DFT results

At the HSE06 level, Ba2LaIrO6 [R-3] (+2.4% biaxial strain in the (0001) plane) shows a magnetic moment of 0.20 μ_B/atom.
According to PBE+D3(BJ), trigonal VMoS₄ [P3̄m1] has a magnetic moment of 0.13 μ_B/atom.
According to PBE, rhombohedral MnCo [R3̄m] (remark: doubtful) has a magnetic moment of 0.18 μ_B/atom.
At the PBE level, KTiOTe [Pmm2] shows a magnetic moment of 0.27 μ_B/atom.
According to LDA, tetragonal CuNaRbBr₄ [I4̄m2] has a magnetic moment of 0.00 μ_B/atom.
At the PBEsol level, Ni2MnGa [I4/mmm] (+3% uniaxial strain along [100], other dimensions held) shows a magnetic moment of 1.02 μ_B/atom. In the lab, unstrained Ni2MnGa (Fm-3m) shows a saturation moment per atom of 1.04 μB.
At the r2SCAN level, tetragonal Al₂CoIr [P4/mmm] shows a magnetic moment of 0.10 μ_B/atom.
According to PBE, MnFePt2 [I-4m2] (remark: not the ground state) has a magnetic moment of 1.83 μ_B/atom.
According to PBE, orthorhombic Ni₃Pt₄Fe₃Mn₂ [Amm2] (+1.5% uniaxial strain along [001]) has a magnetic moment of 1.60 μ_B/atom.
According to r2SCAN, orthorhombic Pt₂Fe₅Os [Cmmm] has a magnetic moment of 1.94 μ_B/atom.
At the PBEsol level, cubic ZnMn [Pm3̄m] (-1% biaxial strain in the (110) plane) shows a magnetic moment of 1.38 μ_B/atom.
At the PBE+U level, orthorhombic CrCu₂Ba₂O₅ [Immm] shows a magnetic moment of 0.00 μ_B/atom.
At the AM05 level, Fe3Co2Ni [P4/mmm] (-1.2% biaxial strain in the (001) plane) shows a magnetic moment of 2.03 μ_B/atom.
According to r2SCAN+rVV10, monoclinic SnCoNa₂O₄ [C2/m] (+2% biaxial strain in the (001) plane, other dimensions held) has a magnetic moment of 0.38 μ_B/atom.
At the LDA level, rhombohedral CoRu [R3̄m] (remark: not the ground state; doubtful) shows a magnetic moment of 0.22 μ_B/atom.
At the HSEsol level, an isolated sheet of CoCl₂ (cobalt chloride) (+0.5% uniaxial strain in its plane, at right angles to a shortest lattice vector) shows a magnetic moment of 1.00 μ_B/atom.
According to PBE, hexagonal AlMn₂As₃ [P6̄m2] (at 6 GPa) (remark: doubtful: the run may have ended in a false, metastable or unconverged electronic or spin state) has a magnetic moment of 0.85 μ_B/atom.
At the r2SCAN level, trigonal Fe₂SrGe₂O₈ [P3̄] shows a magnetic moment of 0.00 μ_B/atom.
According to RPBE+U, an isolated sheet of FeAlP₂S₆ (+2.4% uniaxial strain along a shortest lattice vector) has a magnetic moment of 0.30 μ_B/atom.
According to PBE+U, orthorhombic CrVO4 [Cmcm] has a magnetic moment of 0.50 μ_B/atom.
According to PBE, hexagonal Ni₂PtFe [P6̄m2] (-2.4% uniaxial strain along [1-100]) has a magnetic moment of 1.07 μ_B/atom.
At the LAK level, orthorhombic MnFeNaO₄ [Imma] (+1.5% uniaxial strain along [001]) shows a magnetic moment of 0.29 μ_B/atom.
At the LDA level, tetragonal VCdO₂S [P4/mmm] shows a magnetic moment of 0.11 μ_B/atom.
According to PBEsol, Na3Fe3NiO8 [R-3m] (+0.8% biaxial strain in the (0001) plane) (remark: doubtful) has a magnetic moment of 0.20 μ_B/atom.
At the LDA level, tetragonal Ni₃Co₃Fe₂ [P4̄m2] (+1% biaxial strain in the (001) plane, other dimensions held) shows a magnetic moment of 1.44 μ_B/atom.
At the revTPSS level, TiVO4 [Imm2] shows a magnetic moment of 0.17 μ_B/atom.
According to PBEsol, cubic AuTi [Pm3̄m] (on the lattice of TiPt) (remark: doubtful) has a magnetic moment of 0.16 μ_B/atom.
According to PBEsol, monoclinic Ti₂MoHfO₈ [P2] has a magnetic moment of 0.15 μ_B/atom.
According to PBE, cubic ZrNiCe₂O₆ [Fm3̄m] (remark: doubtful) has a magnetic moment of 0.23 μ_B/atom.
At the PBE level, rhombohedral MoV₂NbS₆ [R3] (+1.5% biaxial strain in the (0001) plane, other dimensions held) (remark: doubtful) shows a magnetic moment of 0.09 μ_B/atom.
According to PBEsol, tetragonal Ni₃Pt₃Fe₂ [P4mm] (-2% uniaxial strain along [001]) has a magnetic moment of 1.16 μ_B/atom.
At the PBE+U level, monoclinic CrNiBaF₇ [C2] shows a magnetic moment of 0.00 μ_B/atom.